| Crystal | Space group | Case | Theory | Result |
|---|---|---|---|---|
| Sc3ZnIn3Si2 | P-62m | - | r²SCAN+D3(BJ)-ATM+SOC | density of states within about 0.2 eV of the Fermi level 0.523 states/eV per atom |
| Au4AgIn | C2/m | - | SCAN | density of states within about 0.2 eV of the Fermi level 0.297 states/eV per atom |
| hexagonal HfNiP | P-6m2, #187 | - | MS-B86bl | density of states within about 0.2 eV of the Fermi level 0.534 states/eV per atom; mean Fermi velocity 4.365 10⁵ m/s |
| D022 NbGa3 | - | uniaxially strained by +1.6% along [001] | r²SCAN+rVV10 | density of states within about 0.2 eV of the Fermi level 0.140 states/eV per atom; energy relative to the unstrained cell 3.034 meV/atom; uniaxial stress, positive in tension 3.959 GPa |